Computed values

Formula; Space group; Case; Functional; Remark; Site energy (0.4 Å from the fault's middle towards the cation face, in hexagonal stacking) [eV]; Site energy (2.9 Å from the fault's middle towards the anion face, in hexagonal stacking) [eV]
GaAs (gallium arsenide); F-43m, cubic; arsenic replacing gallium at the intrinsic stacking fault on the (111) plane, charge state 0, relative to its bulk site; HSE06 on r2SCAN geometries (VASP); not checked against measurements; -0.169; -0.044